DFT results

With GGA-PBE, we obtain for ordered Mg0.25Zn0.75O (space group Cm) (ε_[001] = +1%, uniaxial) a strain energy per atom of 0.427 meV per atom and a uniaxial stress (tension positive) of 1.192 GPa.